{"compound": "amorphous Al18.5Si12.5Ta4.6O64.3", "method": "r2SCAN+rVV10", "remark": "a learned potential made the glass", "vibrational specific heat (harmonic, T = 100 K) [J/g·K]": 0.203, "vibrational specific heat (harmonic, T = 150 K) [J/g·K]": 0.326, "vibrational specific heat (harmonic, T = 200 K) [J/g·K]": 0.430, "vibrational specific heat (harmonic, T = 250 K) [J/g·K]": 0.516, "vibrational specific heat (harmonic, T = 300 K) [J/g·K]": 0.586, "vibrational specific heat (harmonic, T = 400 K) [J/g·K]": 0.686}
{"compound": "amorphous Sn19.2In17O63.8", "method": "DFT-r2SCAN", "remark": "a learned potential made the glass", "total dielectric constant (electronic + ionic)": 14.783}
{"compound": "amorphous germanium-sulfur (38 at.% Ge and 62 at.% S)", "method": "r2SCAN with HSE06's shift", "remark": "a learned potential made the glass; this method failed a lab check: Tauc gap, between like materials", "computed E_Tauc [eV]": 2.156}
{"compound": "amorphous W73Si27", "method": "DFT-r2SCAN", "remark": "a learned potential made the glass", "density [g/cc]": 15.408, "mean coordination": 12.343, "mean bond length ⟨d⟩ [Å]": 2.800, "per-atom formation energy [eV/atom]": 0.167}